{"formula": "PbHgI4", "sg": "R-3m, rhombohedral", "xc": "PBE+D3(BJ)", "formation energy [eV per atom]": -0.73}
{"formula": "MnCoPd", "sg": "P3m1", "xc": "DFT-PBE", "formation energy [eV per atom]": 0.10}
{"formula": "ordered Ta0.8Nb0.2C", "sg": "I4/mmm, tetragonal", "xc": "DFT (r2SCAN)", "remark": "doubtful: it includes the strain energy of another functional's geometry", "formation energy [eV per atom]": -0.72}
{"formula": "MgSn2O3", "sg": "P4mm, tetragonal", "xc": "DFT (LDA)", "formation energy [eV per atom]": -1.68}
{"formula": "AgIn2S4", "sg": "I4/mmm, tetragonal", "xc": "PBE+D3", "remark": "doubtful: it includes the strain energy of another functional's geometry", "formation energy [eV per atom]": -0.01}
{"formula": "In2B2PAs3", "sg": "Pmm2, orthorhombic", "xc": "DFT-PBEsol", "formation energy [eV per atom]": 0.17}
{"formula": "Cd2AsI", "sg": "R-3m, rhombohedral", "xc": "DFT-PBEsol", "formation energy [eV per atom]": -0.24}
{"formula": "In2GaAlN4", "sg": "Pm, monoclinic", "xc": "PBE+D3", "remark": "doubtful: it includes the strain energy of another functional's geometry", "formation energy [eV per atom]": -0.56}